Computed values

According to harmonic transition-state theory on r2SCAN+rVV10//rev-vdW-DF2, CH2CCHC(a) → CH2C(a) + CHC(a) on nitrogen-precovered iridium (111) at 3.9 N nm⁻² (slab area 1.03 × 10⁻¹⁴ cm² per cell) (remark: the same calculation in rev-vdW-DF2 missed its lab check on clean surfaces' barriers) has a log10 k_f(200 °C) in s⁻¹ of -1.6, a log10 k_f(300 °C) in s⁻¹ of 1.1, a log10 k_f(400 °C) in s⁻¹ of 3.0 and a log10 of the reverse reaction rate per site in s⁻¹ at unit coverages and 300 °C of 2.8.
At the harmonic transition-state theory on RPBE//rev-vdW-DF2 level, the reaction Ru(acac)2(CO)2* + H* → Ru(acac)(CO)2* + Hacac* on Ru(0001) precovered with 7.5 H per nm² (1.59 nm² cell, Hacac: acetylacetone (enol), acac: acetylacetonate) (remark: only an estimate, as no saddle converged; may be too fast, as any rise to the separated fragments isn't counted) shows a log10 of the forward rate coefficient in s⁻¹ per surface site at 200 °C, for unit coverages of the reactants of -1.6, a log10 of the forward rate coefficient in s⁻¹ per surface site at 300 °C, for unit coverages of the reactants of 1.4 and a log10 of the forward rate coefficient in s⁻¹ per surface site at 400 °C, for unit coverages of the reactants of 3.6.
At the harmonic transition-state theory on optB88-vdW//rev-vdW-DF2 level, the elementary step cyclo[CH2CH2CH2CH2CHCH]* → cyclo[CH2CH2CH2CHCHCH]* + H* on C54-type TiSi2(131) with mixed Si/Ti termination (lattice setting a < b < c) (remark: the same calculation in rev-vdW-DF2 missed its lab check on barriers) shows a log10 k_f(200 °C) in s⁻¹ of 10.1, a log10 k_f(300 °C) in s⁻¹ of 10.7, a log10 k_f(400 °C) in s⁻¹ of 11.1, a log10 of the reverse reaction rate per site in s⁻¹ at unit coverages and 300 °C of 9.6 and a base-10 logarithm of the reactive sticking coefficient at 300 °C of 0.0.
At the harmonic transition-state theory on rev-vdW-DF2 level, the bond-breaking step RhF6* → RhF5* + F* on fluorine-precovered rhodium (111), 9.9 F nm⁻² (slab area 1.01 × 10⁻¹⁴ cm² per cell) (remark: this method missed its lab check on clean surfaces' barriers; may be too fast, as any rise to the separated fragments isn't counted) shows a log10 k_f(200 °C) in s⁻¹ of -0.9, a log10 k_f(300 °C) in s⁻¹ of 1.5 and a log10 k_f(400 °C) in s⁻¹ of 3.2.
At the harmonic transition-state theory on RPBE//rev-vdW-DF2 level, the reaction Hf(NH)F4* → HfF4* + NH* on Hf/N-terminated HfN(100) shows a log10 k_f(200 °C) in s⁻¹ of -12.7, a log10 k_f(300 °C) in s⁻¹ of -8.3, a log10 k_f(400 °C) in s⁻¹ of -5.1 and a log10 of the reverse reaction rate per site in s⁻¹ at unit coverages and 300 °C of 6.7.
At the harmonic transition-state theory on RPBE//rev-vdW-DF2 level, the elementary step CH3CH2I* → CH3CHI* + H* on CH2CHCH2-covered Mo(110) with 2.7 preadsorbed CH2CHCH2 per nm² (slab area 1.12 × 10⁻¹⁴ cm² per cell) (remark: the barrier may be too high, as the path starts above the reactants' lowest state; may be too fast, as any rise to the separated fragments isn't counted; a reactant or product has no intact minimum; further bonds break past the saddle) shows a log10 k_f(200 °C) in s⁻¹ of 0.4, a log10 k_f(300 °C) in s⁻¹ of 2.5 and a log10 k_f(400 °C) in s⁻¹ of 3.9.
At the harmonic transition-state theory on r2SCAN+rVV10//rev-vdW-DF2 level, the reaction AlH3(N(CH3)3)* → AlH2(N(CH3)3)* + H* on Al-terminated RuAl(100) precovered with 13.0 F per nm² (slab area 1.07 × 10⁻¹⁴ cm² per cell) (remark: the same calculation in rev-vdW-DF2 missed its lab check on clean surfaces' barriers; the layer rearranges into a higher form than its reference, and a lower one may exist; an adsorbed state may be short-lived; the surface itself rearranges; no saddle, as the path falls straight to the products; may be too fast, as any rise to the separated fragments isn't counted) shows a log10 k_f(200 °C) in s⁻¹ of 12.8, a log10 k_f(300 °C) in s⁻¹ of 12.7 and a log10 k_f(400 °C) in s⁻¹ of 12.6.
According to harmonic transition-state theory on optB88-vdW//rev-vdW-DF2, Al(N(CH3)2)(CH3)2(ads) → Al(CH3)2(ads) + N(CH3)2(ads) on D0₂₃ ZrAl3(110) (Al-terminated) (remark: the same calculation in rev-vdW-DF2 missed its lab check on barriers) has a log10 k_f(200 °C) in s⁻¹ of 3.3, a log10 k_f(300 °C) in s⁻¹ of 5.1, a log10 k_f(400 °C) in s⁻¹ of 6.4, a log10 of the reverse reaction rate per site in s⁻¹ at unit coverages and 300 °C of 3.8 and a base-10 logarithm of the reactive sticking coefficient at 300 °C of 0.0.
According to harmonic transition-state theory on RPBE//rev-vdW-DF2, the surface reaction Al(N(CH3)2)F(ads) → Al(N(CH3)2)(ads) + F(ads) on NiAl(100) with Al termination has a log10 k_f(200 °C) in s⁻¹ of 4.7, a log10 k_f(300 °C) in s⁻¹ of 6.0, a log10 k_f(400 °C) in s⁻¹ of 6.9 and a log10 of the reverse reaction rate per site in s⁻¹ at unit coverages and 300 °C of 6.8.